Simulation summary

Q: What does r2SCAN+rVV10 give for Cu₂AuBr₄ (copper gold bromide) (#111)?
A: The nearest neighbours (Cu–Br) is 2.41 Å and the nearest neighbours (Au–Br) is 2.61 Å.